PBEsol gives a (100)-oriented surface of ScSrSi₄ (space group I4̄m2) (thickness t = 8.4 Å) (remark: doubtful) a density of states within about 0.2 eV of the Fermi energy of 0.428 states/eV per atom.